Computed values

HfF4 surface with (-111) orientation, reaction Hf(NMe2)* + F* + HNMe2(g) → Hf(NMe2)2* + HF(g) at a top Hf atom (originally bonded to 6 F), surface unit cell of 1.78 nm² by HSE06-D3(BJ)//r²SCAN+rVV10 (remark: not checked against measurements; a state may be metastable) => reaction energy of ligand uptake 0.86 eV